DFT results

Task: estimate the DFT-r2SCAN result for MnIr4Al5 (P4/mmm).
Answer: N(EF) 0.18 per eV per atom

Q: What does r²SCAN+rVV10 give for LiSc2Te3 (Immm)?
A: The N(EF) is 0.45 per eV per atom.

Task: estimate the DFT-r2SCAN result for Pd4Cu5Ge (P-1).
Answer: N(EF) 0.27 per eV per atom

Task: estimate the DFT-r2SCAN result for Sc3MgRh (C2/m).
Answer: N(EF) 0.66 per eV per atom

Q: What does DFT-r2SCAN give for Rh5Zn6 (Immm)?
A: The N(EF) is 0.51 per eV per atom.

Q: What does DFT-r2SCAN give for Sr2Ag2Sn (P4/mbm)?
A: The N(EF) is 0.41 per eV per atom.

Task: estimate the DFT-r2SCAN result for BaPd3Zn9 (C2/m).
Answer: N(EF) 0.40 per eV per atom

Task: estimate the DFT-r2SCAN result for La2In3 (Fdd2).
Answer: N(EF) 0.85 per eV per atom

Q: What does DFT-r2SCAN give for BaCaMgGa (F-43m)?
A: The N(EF) is 0.78 per eV per atom.

Task: estimate the DFT-r2SCAN result for Sc3Hf5P8 (R-3m).
Answer: N(EF) 0.36 per eV per atom

Task: estimate the DFT-r2SCAN result for Y2RhSi3 (Fmmm).
Answer: N(EF) 0.22 per eV per atom

Task: estimate the DFT-r2SCAN result for FeRhAl2 (P4/mmm).
Answer: N(EF) 0.40 per eV per atom

Q: What does DFT-r2SCAN give for MnFe2Ir5 (Pbam)?
A: The N(EF) is 0.65 per eV per atom.

Task: estimate the r²SCAN+rVV10 result for anti-CdCl2-type Y2C.
Answer: N(EF) 0.41 per eV per atom

Task: estimate the DFT-r2SCAN result for Y3Ir2Ge3 (Cmcm).
Answer: N(EF) 0.38 per eV per atom

Q: What does DFT-r2SCAN give for Zr6Zn23As (Fm-3m)?
A: The N(EF) is 0.40 per eV per atom.